Computed values

DFT (r2SCAN) predicts that lithium niobite (P6$_{3}$/mmc, No. 194) (remark: without LO-TO splitting) has a highest zone-center phonon of 715 cm⁻¹.
r2SCAN+U gives K10Co4O9 (P1) (remark: without LO-TO splitting) a highest zone-center phonon of 650 cm⁻¹.
DFT (r2SCAN) predicts that ZrSnO$_{4}$ (Cmmm, No. 65) (remark: without LO-TO splitting) has a highest zone-center phonon of 765 cm⁻¹.
r2SCAN0 predicts that LaYO$_{2}$(O$_{2}$) (Cm, No. 8) (remark: without LO-TO splitting) has a highest zone-center phonon of 961 cm⁻¹.